{"formula": "clean wurtzite ZnO(10-10)", "case": "surface Zn atom (bonded to 2 O, and to 2 Cl of the adsorbate; 1.3 Å above the adsorbate-free surface's top heavy atom) beside the adsorbed product of the step TiCl3* → TiCl2* + Cl* (earlier: TiCl4 dissociates at its bond to Cl), 0.75 nm⁻² coverage", "xc": "HSE06 ΔSCF on r2SCAN+rVV10 geometries", "remark": "its lab check passed, but had no case like this; its calibration, in a metal, may not carry over; the product may have lower forms", "core-level Zn 2p3/2 binding energy (from the vacuum level of the adsorbate-free surface, calibrated to one measured line) [eV]": 1027.94}